Relaxed structures from a DFT study of B substituting for Si at the Σ5 (210)[001] symmetric tilt grain boundary in diamond-cubic Si

They can include metastable forms and reference structures, such as a clean host or a free molecule. Learned potentials proposed many of the starting structures, and made any amorphous part.

A periodic cell (BSi143, charge -1), relaxed in r2SCAN:
144
Lattice="8.1664 6.0868 0 -8.1664 6.0868 0 0 0 29.2771" pbc="T T T"
Si -2.723 2.874 -0.002
Si 2.72 2.873 0
Si -0.001 8.956 -0.001
Si -0.912 4.255 0.762
Si 4.531 4.255 0.765
Si 1.811 10.34 0.761
Si -7.693 6.137 1.111
Si -2.249 6.139 1.113
Si 3.193 6.14 1.112
Si 1.75 1.853 1.868
Si -0.971 7.939 1.875
Si 4.473 7.941 1.867
Si 0.375 3.618 2.589
Si -2.348 9.705 2.592
Si 3.099 9.705 2.589
Si -3.664 5.491 2.966
Si 1.778 5.49 2.967
Si 7.223 5.49 2.964
Si -5.023 7.296 3.66
Si 0.42 7.293 3.673
Si 5.865 7.296 3.658
Si -0.982 3.03 4.38
Si -3.704 9.116 4.386
Si 1.743 9.116 4.382
Si 0.383 10.98 4.849
Si -2.338 4.895 4.854
Si 3.1 4.894 4.855
Si -6.4 6.692 5.492
Si -0.952 6.686 5.515
Si 4.488 6.692 5.49
Si 0.407 2.418 6.17
Si -2.315 8.502 6.178
Si 3.134 8.505 6.173
Si -3.682 4.285 6.699
Si 1.753 4.284 6.702
Si -0.964 10.37 6.693
Si -5.057 6.088 7.34
Si 5.832 6.09 7.337
Si 0.383 6.082 7.381
Si -0.964 1.806 7.988
Si -3.687 7.89 7.998
Si 1.765 7.894 7.995
Si -2.305 3.677 8.518
Si 3.127 3.669 8.516
Si 0.411 9.758 8.51
Si -6.4 5.487 9.187
Si 4.485 5.485 9.18
Si -0.951 5.473 9.252
Si 0.384 1.198 9.83
Si 3.118 7.29 9.837
Si -2.352 7.278 9.854
Si -3.682 3.066 10.312
Si 1.743 3.063 10.31
Si -0.983 9.142 10.294
Si -5.014 4.882 11.013
Si 5.864 4.875 11.003
Si 0.417 4.851 11.112
Si 1.792 6.688 11.715
Si 7.214 6.681 11.703
Si -3.672 6.68 11.75
Si -2.296 2.502 12.092
Si 3.048 2.462 12.136
Si 0.383 8.565 12.083
Si 4.457 4.233 12.779
Si 1.753 10.341 12.799
Si -0.844 4.122 13.013
Si -7.682 6.07 13.54
Si 3.237 6.064 13.549
Si -2.202 5.973 13.558
Si 1.618 1.99 13.94
Si -0.925 7.907 13.889
Si 4.598 7.935 13.913
B -0.001 3.187 14.638
Si -2.745 9.291 14.639
Si 2.743 9.291 14.637
Si -1.62 1.99 15.336
Si -4.6 7.935 15.363
Si 0.923 7.907 15.387
Si 2.2 5.973 15.718
Si -3.239 6.064 15.727
Si 7.68 6.07 15.736
Si 0.842 4.122 16.263
Si -4.459 4.233 16.497
Si -1.754 10.341 16.477
Si -3.05 2.462 17.139
Si 2.294 2.502 17.184
Si -0.385 8.565 17.193
Si 3.671 6.68 17.526
Si -7.216 6.68 17.573
Si -1.794 6.688 17.561
Si -0.419 4.851 18.164
Si -5.866 4.875 18.273
Si 5.012 4.882 18.263
Si -1.745 3.063 18.966
Si 3.68 3.066 18.964
Si 0.981 9.142 18.982
Si -0.386 1.198 19.446
Si -3.121 7.29 19.439
Si 2.35 7.278 19.422
Si 0.949 5.473 20.024
Si -4.487 5.484 20.096
Si 6.398 5.487 20.089
Si -3.129 3.669 20.76
Si 2.303 3.677 20.758
Si -0.414 9.758 20.766
Si 0.962 1.806 21.288
Si -1.767 7.893 21.281
Si 3.684 7.89 21.278
Si -5.834 6.089 21.939
Si -0.386 6.082 21.895
Si 5.054 6.088 21.936
Si -1.755 4.284 22.574
Si 3.679 4.285 22.577
Si 0.962 10.37 22.583
Si -0.41 2.417 23.106
Si -3.136 8.505 23.103
Si 2.312 8.501 23.098
Si -4.491 6.691 23.786
Si 0.95 6.686 23.761
Si 6.398 6.692 23.784
Si -3.103 4.894 24.421
Si 2.335 4.895 24.422
Si -0.386 10.98 24.427
Si 0.979 3.029 24.896
Si -1.746 9.116 24.894
Si 3.702 9.116 24.89
Si -5.868 7.296 25.618
Si -0.423 7.293 25.603
Si 5.02 7.296 25.616
Si -7.226 5.49 26.312
Si -1.781 5.49 26.309
Si 3.661 5.491 26.309
Si -0.378 3.618 26.687
Si -3.102 9.706 26.687
Si 2.345 9.705 26.684
Si -1.753 1.853 27.408
Si -4.475 7.941 27.409
Si 0.968 7.939 27.401
Si -3.196 6.14 28.164
Si 2.246 6.139 28.163
Si 7.69 6.137 28.165
Si -4.534 4.255 28.511
Si 0.909 4.255 28.514
Si -1.814 10.34 28.515

A periodic cell (BSi143, charge -1), relaxed in r2SCAN:
144
Lattice="8.1664 6.0868 0 -8.1664 6.0868 0 0 0 29.2771" pbc="T T T"
Si -2.716 2.876 -0.002
Si 2.729 2.875 0
Si 0.006 8.962 0
Si -0.905 4.259 0.762
Si 4.54 4.256 0.765
Si 1.818 10.345 0.761
Si -7.686 6.142 1.113
Si -2.243 6.143 1.113
Si 3.201 6.141 1.113
Si 1.758 1.858 1.872
Si -0.965 7.944 1.871
Si 4.479 7.945 1.868
Si 0.381 3.624 2.59
Si -2.34 9.708 2.597
Si 3.104 9.711 2.589
Si -3.66 5.497 2.966
Si 1.784 5.495 2.968
Si 7.229 5.495 2.967
Si -5.017 7.303 3.668
Si 0.425 7.302 3.667
Si 5.871 7.303 3.66
Si -0.977 3.038 4.381
Si -3.693 9.121 4.397
Si 1.746 9.124 4.381
Si -2.336 4.903 4.854
Si 3.111 4.899 4.855
Si 0.387 10.987 4.855
Si -6.396 6.699 5.501
Si -0.954 6.701 5.503
Si 4.494 6.7 5.493
Si 0.411 2.427 6.172
Si -2.311 8.51 6.202
Si 3.137 8.514 6.171
Si -3.683 4.295 6.698
Si 1.762 4.292 6.7
Si -0.953 10.381 6.707
Si 0.391 6.096 7.349
Si 5.837 6.099 7.342
Si -5.055 6.098 7.353
Si -0.963 1.82 7.991
Si -3.687 7.893 8.03
Si 1.762 7.904 7.987
Si -2.309 3.689 8.518
Si 3.122 3.68 8.528
Si 0.426 9.775 8.528
Si -6.376 5.501 9.22
Si -0.944 5.497 9.204
Si 4.487 5.496 9.184
Si 0.39 1.211 9.831
Si 3.108 7.293 9.827
Si -2.348 7.27 9.889
Si -3.708 3.074 10.302
Si 1.743 3.066 10.332
Si -0.986 9.153 10.296
Si 5.876 4.909 11.01
Si -4.982 4.909 11.058
Si 0.385 4.878 11.072
Si 1.764 6.69 11.693
Si 7.213 6.741 11.711
Si -3.519 6.617 11.889
Si 3.162 2.416 12.068
Si -2.33 2.563 12.098
Si 0.329 8.532 12.104
Si 4.476 4.228 12.777
Si 1.72 10.308 12.784
Si -1.125 4.464 12.876
Si 3.2 6.029 13.521
Si -7.683 6.059 13.527
B -2.233 6.069 13.508
Si -1.043 7.723 13.83
Si 1.79 1.88 13.86
Si 4.518 7.922 13.867
Si -0.041 3.273 14.598
Si -2.715 9.267 14.618
Si 2.678 9.263 14.635
Si 0.848 7.857 15.332
Si -1.81 1.844 15.378
Si -4.532 7.897 15.362
Si -3.12 6.02 15.455
Si 2.239 6.023 15.733
Si 7.687 6.045 15.731
Si -4.429 4.276 16.406
Si 0.981 4.207 16.482
Si -1.739 10.309 16.466
Si 2.357 2.444 17.192
Si -3.109 2.489 17.186
Si -0.383 8.53 17.175
Si -1.81 6.656 17.465
Si -7.219 6.676 17.573
Si 3.671 6.689 17.562
Si -5.834 4.879 18.22
Si -0.428 4.888 18.242
Si 5.029 4.876 18.249
Si 1.003 9.142 18.942
Si -1.736 3.062 18.971
Si 3.715 3.051 18.973
Si -0.382 1.194 19.447
Si -3.091 7.263 19.397
Si 2.346 7.278 19.444
Si -4.481 5.483 20.072
Si 0.955 5.483 20.076
Si 6.407 5.479 20.082
Si -0.389 9.754 20.739
Si -3.125 3.672 20.761
Si 2.317 3.67 20.755
Si 0.97 1.804 21.286
Si -1.746 7.884 21.252
Si 3.695 7.89 21.285
Si -5.823 6.085 21.924
Si -0.379 6.087 21.929
Si 5.065 6.084 21.931
Si -1.751 4.283 22.579
Si 3.691 4.28 22.575
Si 0.972 10.366 22.57
Si -0.402 2.417 23.104
Si -3.119 8.5 23.082
Si 2.322 8.502 23.103
Si -4.479 6.691 23.773
Si 0.963 6.69 23.779
Si 6.407 6.689 23.78
Si -3.098 4.894 24.423
Si 2.347 4.892 24.422
Si -0.374 10.978 24.417
Si 0.987 3.029 24.895
Si -1.736 9.114 24.883
Si 3.71 9.116 24.894
Si -5.857 7.296 25.609
Si -0.415 7.296 25.612
Si 5.03 7.296 25.614
Si -7.217 5.49 26.306
Si -1.773 5.491 26.31
Si 3.671 5.49 26.309
Si -0.37 3.619 26.687
Si -3.091 9.705 26.681
Si 2.352 9.706 26.686
Si -1.745 1.854 27.407
Si -4.468 7.942 27.405
Si 0.976 7.942 27.407
Si -3.189 6.142 28.163
Si 2.255 6.14 28.163
Si 7.7 6.139 28.162
Si -4.527 4.258 28.512
Si 0.917 4.257 28.514
Si -1.806 10.342 28.512

A periodic cell (BSi143, charge -1), relaxed in r2SCAN:
144
Lattice="8.1664 6.0868 0 -8.1664 6.0868 0 0 0 29.2771" pbc="T T T"
Si -2.724 2.875 0.009
Si 2.72 2.873 0.011
Si -0.002 8.96 0.013
Si -0.911 4.257 0.772
Si 4.532 4.252 0.78
Si 1.811 10.343 0.772
Si -7.693 6.139 1.126
Si -2.249 6.141 1.123
Si 3.195 6.139 1.124
Si 1.752 1.855 1.883
Si -0.974 7.943 1.884
Si 4.472 7.942 1.878
Si 0.375 3.621 2.599
Si -2.351 9.705 2.615
Si 3.098 9.708 2.599
Si -3.666 5.494 2.975
Si 1.778 5.492 2.978
Si 7.221 5.491 2.979
Si -5.021 7.3 3.677
Si 0.42 7.298 3.675
Si 5.864 7.299 3.67
Si -0.983 3.034 4.39
Si -3.703 9.117 4.419
Si 1.74 9.12 4.39
Si -2.341 4.899 4.861
Si 3.097 4.898 4.87
Si 0.381 10.983 4.865
Si -6.4 6.694 5.507
Si -0.959 6.697 5.509
Si 4.485 6.696 5.502
Si 0.409 2.423 6.177
Si -2.312 8.499 6.219
Si 3.13 8.511 6.18
Si -3.689 4.293 6.706
Si 1.745 4.294 6.716
Si -0.955 10.373 6.718
Si 5.834 6.093 7.346
Si -5.063 6.095 7.361
Si 0.365 6.098 7.372
Si -0.964 1.81 7.991
Si 1.751 7.899 7.993
Si -3.674 7.876 8.054
Si -2.307 3.678 8.517
Si 3.136 3.673 8.518
Si 0.41 9.757 8.547
Si -6.365 5.48 9.238
Si -0.99 5.507 9.226
Si 4.485 5.504 9.191
Si 0.403 1.197 9.817
Si 3.112 7.321 9.832
Si -2.467 7.216 10.011
Si 1.795 3.026 10.327
Si -3.72 3.129 10.305
Si -1.029 9.098 10.294
Si 0.443 4.853 11.005
Si 5.879 4.876 11.003
Si -4.865 5.08 11.067
B -3.673 6.69 11.646
Si 1.764 6.693 11.689
Si 7.235 6.684 11.693
Si -2.333 2.473 12.048
Si -4.906 8.341 11.991
Si 0.4 8.602 12.055
Si 4.452 4.167 12.735
Si 1.815 10.364 12.744
Si -1.026 4.295 12.757
Si -2.404 6.13 13.269
Si -7.662 6.041 13.533
Si 3.199 5.995 13.502
Si 1.832 1.856 13.811
Si -0.944 7.905 13.827
Si 4.535 7.888 13.857
Si -0.006 3.241 14.582
Si -2.724 9.305 14.622
Si 2.712 9.273 14.608
Si -1.796 1.835 15.369
Si -4.547 7.931 15.374
Si 0.888 7.889 15.352
Si -3.205 6.036 15.607
Si 2.245 6.023 15.723
Si 7.7 6.038 15.734
Si -4.464 4.241 16.447
Si 0.966 4.223 16.473
Si -1.746 10.324 16.48
Si -3.096 2.477 17.185
Si 2.339 2.465 17.201
Si -0.383 8.543 17.183
Si -1.802 6.673 17.512
Si -7.22 6.68 17.58
Si 3.668 6.687 17.564
Si -0.434 4.883 18.249
Si -5.857 4.871 18.25
Si 5.023 4.881 18.266
Si -1.741 3.058 18.98
Si 3.703 3.059 18.983
Si 0.982 9.139 18.97
Si -3.104 7.273 19.424
Si 2.341 7.279 19.449
Si -0.384 1.193 19.457
Si -4.488 5.48 20.087
Si 0.95 5.483 20.084
Si 6.4 5.482 20.098
Si -3.13 3.67 20.77
Si 2.31 3.672 20.77
Si -0.406 9.754 20.763
Si 0.964 1.804 21.298
Si -1.76 7.886 21.278
Si 3.686 7.89 21.295
Si -5.829 6.085 21.938
Si -0.387 6.087 21.938
Si 5.057 6.086 21.945
Si -1.757 4.282 22.589
Si 3.684 4.282 22.59
Si 0.964 10.367 22.586
Si -0.408 2.416 23.116
Si -3.131 8.501 23.104
Si 2.314 8.502 23.114
Si -4.489 6.689 23.789
Si 0.954 6.69 23.79
Si 6.4 6.69 23.794
Si -3.104 4.893 24.434
Si 2.339 4.893 24.436
Si -0.383 10.978 24.432
Si 0.98 3.029 24.907
Si -1.744 9.114 24.901
Si 3.702 9.116 24.905
Si -5.866 7.295 25.624
Si -0.422 7.296 25.624
Si 5.022 7.295 25.627
Si -7.226 5.489 26.321
Si -1.781 5.49 26.321
Si 3.663 5.491 26.322
Si -0.377 3.618 26.698
Si -3.099 9.706 26.696
Si 2.344 9.705 26.697
Si -1.752 1.854 27.419
Si -4.475 7.941 27.418
Si 0.969 7.941 27.419
Si -3.196 6.14 28.174
Si 2.248 6.139 28.176
Si 7.691 6.138 28.177
Si -4.535 4.256 28.523
Si 0.91 4.255 28.524
Si -1.814 10.341 28.527

A periodic cell (BSi143, charge -1), relaxed in r2SCAN:
144
Lattice="8.1664 6.0868 0 -8.1664 6.0868 0 0 0 29.2771" pbc="T T T"
Si -2.719 2.872 0.009
Si 2.724 2.873 0.006
Si 0.001 8.961 0.008
Si -0.907 4.254 0.774
Si 4.536 4.254 0.769
Si 1.814 10.342 0.768
Si -7.691 6.14 1.117
Si -2.246 6.139 1.118
Si 3.197 6.135 1.131
Si 1.753 1.854 1.875
Si -0.969 7.939 1.878
Si 4.475 7.939 1.878
Si 0.38 3.618 2.603
Si -2.346 9.705 2.598
Si 3.099 9.706 2.595
Si -3.664 5.491 2.97
Si 1.785 5.485 2.994
Si 7.224 5.491 2.968
Si -5.022 7.297 3.667
Si 0.423 7.294 3.671
Si 5.867 7.294 3.671
Si -0.98 3.028 4.393
Si -3.705 9.117 4.391
Si 1.742 9.117 4.386
Si -2.339 4.894 4.855
Si 3.104 4.889 4.894
Si 0.384 10.983 4.853
Si -6.4 6.693 5.499
Si -0.956 6.69 5.502
Si 4.496 6.693 5.51
Si 0.409 2.417 6.184
Si -2.316 8.503 6.176
Si 3.131 8.505 6.175
Si -3.689 4.287 6.697
Si -0.969 10.373 6.691
Si 1.755 4.271 6.75
Si -5.057 6.094 7.348
Si 0.374 6.085 7.359
Si 5.843 6.096 7.361
Si -0.943 1.812 8.018
Si -3.683 7.898 7.997
Si 1.75 7.893 7.987
Si -2.309 3.674 8.509
Si 0.404 9.76 8.503
Si 3.112 3.645 8.59
Si -6.414 5.485 9.185
Si -0.961 5.478 9.216
Si 4.48 5.482 9.19
Si 3.103 7.294 9.828
Si 0.416 1.214 9.867
Si -2.37 7.28 9.862
Si -3.714 3.088 10.292
Si -1.006 9.15 10.275
Si 1.882 2.978 10.51
Si 0.46 4.83 11.008
Si 5.809 4.842 11.038
Si -5.012 4.938 11.011
Si 1.76 6.681 11.695
Si 7.202 6.651 11.702
Si -3.84 6.893 11.718
Si -2.339 2.465 12.056
B 3.091 2.455 12.067
Si 0.368 8.564 12.053
Si 4.29 4.026 12.679
Si -1.011 4.274 12.762
Si 1.749 10.326 12.765
Si 3.206 5.959 13.494
Si -7.625 6.095 13.511
Si -2.325 6.083 13.47
Si 1.937 1.907 13.673
Si -0.936 7.921 13.863
Si 4.537 7.86 13.858
Si 0.045 3.207 14.556
Si -2.754 9.308 14.591
Si 2.726 9.265 14.61
Si -1.777 1.836 15.357
Si -4.549 7.924 15.358
Si 0.903 7.899 15.37
Si -3.212 6.044 15.712
Si 2.244 6.018 15.714
Si 7.727 6.047 15.716
Si -1.748 10.334 16.44
Si -4.468 4.225 16.465
Si 0.963 4.218 16.46
Si -3.085 2.466 17.178
Si 2.339 2.464 17.187
Si -0.39 8.558 17.182
Si -7.216 6.681 17.579
Si -1.788 6.681 17.56
Si 3.669 6.683 17.555
Si 5.032 4.88 18.247
Si -5.862 4.869 18.259
Si -0.425 4.876 18.251
Si -1.739 3.055 18.978
Si 3.708 3.06 18.969
Si 0.975 9.142 18.974
Si -3.106 7.279 19.447
Si 2.341 7.28 19.441
Si -0.381 1.192 19.455
Si -4.487 5.479 20.091
Si 0.957 5.481 20.083
Si 6.4 5.481 20.09
Si -3.129 3.668 20.768
Si 2.319 3.671 20.763
Si -0.409 9.756 20.768
Si 0.969 1.805 21.294
Si -1.758 7.889 21.291
Si 3.685 7.89 21.289
Si -5.829 6.085 21.94
Si -0.383 6.085 21.936
Si 5.058 6.086 21.939
Si -1.755 4.281 22.586
Si 3.687 4.281 22.587
Si 0.965 10.368 22.587
Si -0.405 2.416 23.113
Si -3.129 8.502 23.112
Si 2.315 8.502 23.11
Si -4.487 6.689 23.789
Si 0.957 6.689 23.788
Si 6.401 6.69 23.788
Si -3.102 4.892 24.431
Si 2.342 4.893 24.434
Si -0.381 10.979 24.432
Si 0.983 3.029 24.904
Si -1.74 9.115 24.903
Si 3.704 9.115 24.901
Si -5.863 7.294 25.623
Si -0.418 7.295 25.623
Si 5.024 7.295 25.623
Si -7.222 5.489 26.318
Si -1.778 5.49 26.318
Si 3.665 5.49 26.322
Si -0.375 3.619 26.695
Si -3.097 9.705 26.695
Si 2.348 9.704 26.694
Si -1.75 1.854 27.416
Si -4.471 7.94 27.415
Si 0.973 7.939 27.417
Si -3.193 6.138 28.171
Si 2.25 6.139 28.18
Si 7.695 6.139 28.17
Si -4.53 4.254 28.52
Si 0.912 4.254 28.522
Si -1.81 10.342 28.52

A periodic cell (BSi143, charge -1), relaxed in r2SCAN:
144
Lattice="8.1664 6.0868 0 -8.1664 6.0868 0 0 0 29.2771" pbc="T T T"
Si -2.725 2.876 0.006
Si 2.718 2.877 0.006
Si -0.002 8.96 0.013
Si -0.914 4.259 0.769
Si 4.529 4.259 0.77
Si 1.81 10.344 0.773
Si -7.696 6.142 1.119
Si -2.252 6.142 1.123
Si 3.19 6.144 1.121
Si 1.747 1.858 1.875
Si -0.974 7.942 1.886
Si 4.47 7.945 1.876
Si 0.372 3.623 2.597
Si -2.351 9.71 2.598
Si 3.096 9.709 2.602
Si -3.666 5.496 2.978
Si 1.772 5.496 2.977
Si 7.219 5.495 2.972
Si -5.028 7.301 3.668
Si 0.411 7.297 3.689
Si 5.862 7.302 3.668
Si -0.986 3.037 4.389
Si -3.708 9.122 4.391
Si 1.737 9.119 4.394
Si -2.341 4.901 4.867
Si 3.099 4.899 4.862
Si 0.377 10.985 4.858
Si -6.408 6.699 5.499
Si -0.96 6.694 5.537
Si 4.484 6.698 5.5
Si 0.402 2.426 6.179
Si -2.329 8.513 6.19
Si 3.126 8.509 6.186
Si -3.693 4.29 6.707
Si 1.751 4.292 6.707
Si -0.971 10.376 6.702
Si -5.064 6.098 7.345
Si 5.827 6.098 7.348
Si 0.386 6.083 7.397
Si -0.974 1.819 7.997
Si -3.708 7.908 8.01
Si 1.767 7.897 8.016
Si -2.326 3.683 8.53
Si 3.098 3.687 8.543
Si 0.409 9.764 8.516
Si -6.408 5.494 9.188
Si 4.478 5.492 9.191
Si -0.946 5.463 9.263
Si 0.383 1.209 9.834
Si -2.337 7.284 9.83
Si 3.107 7.279 9.872
Si 1.691 3.096 10.339
Si -0.987 9.163 10.302
Si -3.672 3.059 10.352
Si -5.012 4.886 11.001
Si 5.874 4.92 11.015
Si 0.264 4.801 11.228
Si 1.726 6.633 11.714
Si -3.619 6.652 11.723
Si 7.197 6.764 11.714
Si 3.127 2.448 12.053
Si -2.206 2.684 12.144
Si 0.386 8.555 12.077
B -0.988 4.231 12.789
Si 4.474 4.234 12.776
Si 1.746 10.338 12.781
Si -2.087 5.838 13.451
Si -7.691 6.065 13.514
Si 3.225 6.066 13.519
Si 1.775 1.888 13.848
Si 4.558 7.964 13.842
Si -0.916 7.843 13.864
Si -0.095 3.332 14.422
Si -2.716 9.254 14.612
Si 2.726 9.303 14.631
Si -4.538 7.883 15.349
Si -1.789 1.882 15.359
Si 0.917 7.916 15.377
Si -3.165 5.998 15.657
Si 2.256 6.036 15.727
Si 7.68 6.06 15.72
Si 0.932 4.222 16.377
Si -4.463 4.241 16.485
Si -1.749 10.321 16.461
Si -3.094 2.472 17.189
Si 2.322 2.471 17.152
Si -0.381 8.555 17.192
Si -1.791 6.677 17.542
Si -7.23 6.686 17.566
Si 3.673 6.686 17.569
Si -0.411 4.877 18.222
Si -5.869 4.884 18.263
Si 5.02 4.872 18.254
Si -1.736 3.069 18.975
Si 3.681 3.059 18.954
Si 0.982 9.145 18.979
Si -0.387 1.198 19.449
Si -3.116 7.283 19.429
Si 2.342 7.282 19.449
Si -4.491 5.487 20.093
Si 0.952 5.482 20.071
Si 6.398 5.482 20.087
Si -3.129 3.675 20.766
Si 2.309 3.672 20.758
Si -0.41 9.758 20.767
Si 0.961 1.806 21.292
Si -1.767 7.893 21.279
Si 3.688 7.895 21.292
Si -5.833 6.09 21.941
Si -0.391 6.088 21.925
Si 5.056 6.087 21.937
Si -1.759 4.286 22.586
Si 3.682 4.283 22.58
Si 0.962 10.37 22.587
Si -0.411 2.419 23.11
Si -3.133 8.504 23.105
Si 2.314 8.505 23.11
Si -4.491 6.693 23.79
Si 0.951 6.692 23.78
Si 6.398 6.692 23.787
Si -3.106 4.896 24.432
Si 2.336 4.895 24.426
Si -0.385 10.981 24.432
Si 0.978 3.031 24.901
Si -1.745 9.117 24.899
Si 3.701 9.118 24.903
Si -5.868 7.298 25.623
Si -0.423 7.297 25.619
Si 5.021 7.297 25.621
Si -7.227 5.492 26.318
Si -1.782 5.493 26.319
Si 3.661 5.492 26.315
Si -0.379 3.621 26.694
Si -3.101 9.707 26.693
Si 2.343 9.708 26.695
Si -1.754 1.855 27.415
Si -4.476 7.943 27.415
Si 0.967 7.943 27.415
Si -3.198 6.143 28.173
Si 2.246 6.142 28.17
Si 7.69 6.14 28.172
Si -4.536 4.258 28.522
Si 0.907 4.258 28.52
Si -1.814 10.342 28.522

A periodic cell (BSi143, charge -1), relaxed in r2SCAN:
144
Lattice="8.1664 6.0868 0 -8.1664 6.0868 0 0 0 29.2771" pbc="T T T"
Si -2.73 2.876 0.004
Si 2.714 2.876 0.004
Si -0.009 8.963 0
Si -0.919 4.258 0.766
Si 4.526 4.258 0.767
Si 1.803 10.345 0.763
Si -7.701 6.142 1.115
Si -2.257 6.143 1.113
Si 3.187 6.141 1.119
Si 1.743 1.857 1.872
Si -0.979 7.945 1.87
Si 4.465 7.944 1.873
Si 0.367 3.622 2.593
Si -2.355 9.709 2.594
Si 3.089 9.71 2.59
Si -3.674 5.495 2.964
Si 1.77 5.491 2.976
Si 7.214 5.495 2.967
Si -5.031 7.3 3.663
Si 0.412 7.3 3.663
Si 5.856 7.3 3.667
Si -0.989 3.034 4.386
Si -3.713 9.121 4.387
Si 1.73 9.122 4.381
Si -2.349 4.899 4.849
Si 3.09 4.893 4.87
Si 0.373 10.987 4.852
Si -6.409 6.697 5.494
Si -0.966 6.696 5.495
Si 4.475 6.694 5.498
Si 0.402 2.422 6.176
Si -2.324 8.508 6.177
Si 3.119 8.51 6.171
Si -3.698 4.291 6.691
Si 1.75 4.284 6.729
Si -0.976 10.377 6.696
Si -5.067 6.094 7.343
Si 0.371 6.096 7.348
Si 5.816 6.092 7.347
Si -0.975 1.807 7.987
Si -3.697 7.899 7.997
Si 1.745 7.9 7.988
Si -2.318 3.679 8.502
Si 0.399 9.769 8.513
Si 3.122 3.665 8.56
Si -6.409 5.494 9.192
Si -0.976 5.499 9.195
Si 4.486 5.488 9.206
Si 0.364 1.202 9.833
Si 3.097 7.29 9.828
Si -2.366 7.293 9.851
Si -3.704 3.061 10.286
Si -0.999 9.157 10.297
Si 1.739 3.039 10.362
Si -5.016 4.878 11.011
Si 0.417 4.89 11.009
Si 5.859 4.882 11.047
Si -3.704 6.702 11.735
Si 1.762 6.713 11.711
Si 7.256 6.68 11.748
Si -2.324 2.468 12.057
Si 0.365 8.604 12.092
Si 2.94 2.389 12.271
Si -0.931 4.203 12.809
Si 4.407 4.186 12.778
Si 1.743 10.386 12.806
Si -2.24 6.001 13.539
Si 3.207 6.038 13.531
Si -7.495 6.253 13.569
B 1.818 1.837 13.88
Si -0.95 7.919 13.885
Si 4.556 7.916 13.881
Si 0.216 3.07 14.521
Si -2.807 9.258 14.646
Si 2.725 9.292 14.628
Si -4.74 7.889 15.233
Si -1.735 1.845 15.359
Si 0.902 7.914 15.386
Si 2.237 6.026 15.735
Si 7.721 6.023 15.71
Si -3.288 6.082 15.705
Si 0.963 4.2 16.441
Si -4.467 4.228 16.487
Si -1.758 10.316 16.456
Si -3.068 2.468 17.171
Si 2.334 2.45 17.175
Si -0.398 8.553 17.201
Si -1.821 6.688 17.547
Si -7.237 6.676 17.581
Si 3.678 6.691 17.558
Si -0.445 4.873 18.217
Si -5.873 4.872 18.269
Si 5.026 4.878 18.254
Si -1.741 3.055 18.981
Si 3.703 3.05 18.955
Si 0.973 9.14 18.985
Si 2.34 7.28 19.441
Si -0.389 1.189 19.46
Si -3.111 7.279 19.451
Si -4.494 5.481 20.096
Si 0.943 5.48 20.056
Si 6.392 5.481 20.095
Si 2.305 3.669 20.744
Si -3.135 3.669 20.767
Si -0.416 9.756 20.773
Si 0.961 1.805 21.294
Si -1.763 7.888 21.292
Si 3.68 7.89 21.291
Si -5.836 6.087 21.943
Si -0.387 6.082 21.923
Si 5.049 6.084 21.941
Si -1.76 4.282 22.583
Si 3.673 4.28 22.574
Si 0.958 10.37 22.589
Si -0.412 2.417 23.111
Si -3.139 8.504 23.107
Si 2.308 8.503 23.109
Si -4.494 6.691 23.79
Si 0.949 6.688 23.779
Si 6.394 6.691 23.787
Si -3.108 4.894 24.428
Si 2.333 4.892 24.424
Si -0.39 10.981 24.432
Si 0.974 3.03 24.902
Si -1.751 9.117 24.898
Si 3.698 9.117 24.898
Si -5.873 7.297 25.622
Si -0.428 7.295 25.613
Si 5.016 7.297 25.62
Si -7.231 5.491 26.317
Si -1.786 5.492 26.315
Si 3.657 5.491 26.313
Si -0.383 3.62 26.692
Si -3.106 9.707 26.69
Si 2.34 9.707 26.69
Si -1.759 1.856 27.412
Si -4.481 7.943 27.413
Si 0.963 7.942 27.408
Si -3.202 6.142 28.166
Si 2.241 6.141 28.168
Si 7.685 6.141 28.169
Si -4.541 4.258 28.516
Si 0.903 4.258 28.518
Si -1.82 10.345 28.517
